Computed values

compound  symmetry  system  functional  remark  result
Ti2Mo4CoAl  R-3m  (02-21) surface  DFT (r2SCAN)  -  work function φ 4.0 eV
Y4Ni2GaGe4  C2/m  -  DFT (r2SCAN)  -  average energy of a set of vacancies 1.44 eV
CsC8Te  Pmmm  -  r2SCAN+rVV10  the magnetic order is undecided  maximum magnetic moment on an individual atom 0.09 μ_B; μ0M 0.01 T; Fermi-level spin polarization magnitude 7 %
GeAs (germanium arsenide)  C2/m  -  DFT (r2SCAN)  -  B0 21 GPa
Sr3LuGaO6  R-3c  -  HSEsol  -  theoretical band gap 5.2 eV
Te2O5 (ditellurium pentoxide)  P21  (101)-oriented surface  DFT (r2SCAN)  -  surface energy 0.7 J m⁻²
Ca12Al14O33 (C12A7)  I-4  -  the study of doping limits (r2SCAN, against HSE06's band edges)  -  p-type doping limit above the VBM 1.19 eV
Nd4Sm2O9  C2/m  -  DFT (r2SCAN)  -  elastic shear modulus 57 GPa; Young's modulus (Y) 150 GPa
Ti15TeO32  Fmm2  -  r2SCANh  -  net spin moment 0.0 μB/atom
CaZnSiO4  Pnma  -  HSEsol  -  net spin moment 0.0 μB/atom
cubic perovskite BaMoO3  -  V_{O}× center, O-rich  DFT (r2SCAN)  -  ΔEf 5.8 eV
Ba3Ge4  P-4m2  -  r2SCAN+rVV10  -  elastic shear modulus 18 GPa; Young's modulus (Y) 45 GPa